Simulation summary

Crystal, Space group, experiment, Method, Result
Ca₂Pd₂Cd, "Immm, no. 71", -, r²SCAN, density 5.95 g/cm³; energy above competing phases -22 meV/atom; cohesive energy 3.36 eV/atom; states at Fermi level 0.40 per eV per atom
Cr₅SBr₈, "C2/m, no. 12", -, r²SCAN, density 4.11 g/cm³; energy above competing phases 35 meV/atom; cohesive energy 3.18 eV/atom
Ba₂NbTe₄, "P2₁/m, no. 11", -, r²SCAN+rVV10, density 5.42 g/cm³; energy above competing phases 163 meV/atom; cohesive energy 4.31 eV/atom; states at Fermi level 0.19 per eV per atom
LiLu2Cl6, C2/m, -, r²SCAN, density 4.33 g/cm³; energy above competing phases 83 meV/atom; cohesive energy 4.28 eV/atom
RbSbF₆, "P6₃mc, no. 186", -, PBE, density 2.00 g/cm³; energy above competing phases 32 meV/atom; cohesive energy 3.82 eV/atom
CaSn₂, "Cmcm, no. 63", -, r²SCAN, density 5.55 g/cm³; energy above competing phases 121 meV/atom; cohesive energy 3.30 eV/atom; states at Fermi level 0.56 per eV per atom
Cr2VWO8, Immm, -, PBE+U, density 6.11 g/cm³
NaH₄BO₄, "P2, no. 3", "NaH4BO4 (triclinic, P-1): density 1.91 g/cm³", r²SCAN+rVV10, density 2.02 g/cm³; energy above competing phases 39 meV/atom; cohesive energy 4.43 eV/atom
Cu₂Hg₃S₄, "P1̄, no. 2", -, r²SCAN+rVV10, density 7.80 g/cm³; energy above competing phases 41 meV/atom; cohesive energy 2.73 eV/atom
K₂CuF₄, "Cmce, no. 64", K2CuF4 (I4/mmm): density 3.29 g/cm³, r²SCAN, density 3.35 g/cm³; energy above competing phases -6 meV/atom; cohesive energy 3.86 eV/atom
SiHBr₃, "Pnma, no. 62", -, r²SCAN+D4, density 3.03 g/cm³; energy above competing phases -6 meV/atom
YOs2B2, Fddd, -, PBE, density 11.09 g/cm³; energy above competing phases -6 meV/atom; cohesive energy 7.16 eV/atom; states at Fermi level 0.32 per eV per atom
Lu₂OsCl₂, "R3̄m, no. 166", -, r²SCAN+rVV10, density 9.24 g/cm³; energy above competing phases 267 meV/atom; cohesive energy 5.42 eV/atom; states at Fermi level 0.34 per eV per atom
Ti₆PdSb₂, "P6̄2m, no. 189", -, r²SCAN, density 6.52 g/cm³; energy above competing phases 41 meV/atom; cohesive energy 4.62 eV/atom; states at Fermi level 0.78 per eV per atom
Cu₃MnFeS₄, "F4̄3m, no. 216", -, r²SCAN, density 4.63 g/cm³; energy above competing phases 29 meV/atom; cohesive energy 4.02 eV/atom
orthorhombic AgAlO₂, -, -, r²SCAN+rVV10, density 5.51 g/cm³; energy above competing phases 103 meV/atom; cohesive energy 5.27 eV/atom